Computed values

ScVRu₂ [P4/mmm, No. 123] by r2SCAN meta-GGA => formation enthalpy -0.52 eV atom⁻¹
WOsC [P63mc] by r2SCAN meta-GGA => formation enthalpy 0.10 eV atom⁻¹
Co₂VIn [Fm-3m, No. 225] by r2SCAN meta-GGA => formation enthalpy -0.01 eV atom⁻¹
TlCuZn₆Be₆S₁₄ [R3, No. 146] by r2SCANh => formation enthalpy -0.96 eV atom⁻¹